First-principles data

HoBiS3 (#62)
functional: r2SCAN+rVV10
bulk modulus: 62 GPa

HfSi2O6 (#15)
functional: DFT-r2SCAN
bulk modulus: 90 GPa

Co4In13 (#12)
functional: DFT-r2SCAN
bulk modulus: 57 GPa

Ag3SbTe2S2 (C2)
functional: r2SCAN+rVV10
volume: 26 Å³/atom